First-principles data

- TiPdSi2 (Pmn21), (100) surface, 3.9 Å film: DFT-LDA DOS within ~0.2 eV of EF 0.685 states/eV per atom
- ordered InSe0.5S0.5 (Pmn21), (100)-oriented surface, 6.1 Å thick film: PBE0@PBE (remark: doubtful: the step to a band edge, which was taken from another method's bands, may not hold here) calculated bandgap energy 2.2 eV
- Pt (Fm-3m), (111) surface, 6.9 Å film: GGA-PBE surface energy 1.5 J/m^2; vs expt.: Pt (Fm-3m): mean surface energy = 2.28 J/m² (solid at melting point)
- KO3Cl, (010) film, about 11 Å thick, with S for the outermost O: GGA-PBEsol calculated bandgap energy 3.4 eV
- ordered Cd0.5Hg0.5Te (R3m), Sb(Te) (next to 3 Cd and 1 Hg), substituted fraction x = 1/14: DFT-LDA (remark: doubtful) total spin moment per cell 0.003 Bohr magnetons, maximum local spin moment 0.001 Bohr magnetons
- tantala (Cmmm), (010)-oriented surface, 6.6 Å thick film: optB88-vdW electron affinity (EA) 3.9 eV; vs expt.: Ta2O5 (phase not stated): electron affinity = 3.2 eV
- hexagonal cadmium telluride, (10-10)-oriented surface, 11.9 Å thick film: GGA-PBE electron affinity (EA) 3.9 eV; vs expt.: CdTe (F-43m): electron affinity = 4.28 eV (p-type)
- rubidium aluminate (Pna21), (010)-oriented surface, 8.0 Å thick film: GGA-PBEsol electron affinity (EA) 1.8 eV
- NbWSe4 (Pmmn), V(Nb)⁰, 24-atom simulation cell: PBE+D3(BJ) average outward displacement of the defect's nearest neighbors -0.003 Å, largest displacement magnitude among host-lattice atoms 0.064 Å
- Cs2YAgF6 (Fm-3m): r²SCAN+D3(BJ) calculated minimum direct energy gap 4.122 eV
- AuAl, (100) slab, roughly 13 Å in thickness, outermost Al sites occupied by Pb: r²SCAN WF 4.1 eV
- MgCd2ZnS3O (Pm): MACE-MPA-0 (machine-learned potential) aggregate shear-wave velocity VS 2.042 km/s, θD from elastic constants 243.7 K